crystal & case & functional & remark & ΔE_ads for the molecularly adsorbed state (negative = stable) [eV] \\
\hline
methylated amorphous SiO2 (a model of SiOCH), with 2.8 Si-CH3 and 1.4 OH per nm² & H2 adsorbed on a full inhibitor layer of hexamethyldisilazane (bound by SiMe3(NHSiMe3) + H* → SiC3H9* + SiC3H11N; 0.7 per nm²), 1.45 nm² cell & rev-vdW-DF2//r2SCAN+rVV10 & r2SCAN+rVV10 missed its lab check on layers' densities and losses; one patch of a glass that a learned potential made; the slab may have a lower form & -0.07 \\
bare W(110) & MoCl5 adsorbed on a full inhibitor layer of aniline (bound by aniline → C6H6N* + ½ H2; 2.0 per nm²), less one molecule per cell,, 1.48 nm² cell & optB88-vdW//r2SCAN+rVV10 & not checked against measurements & -6.54 \\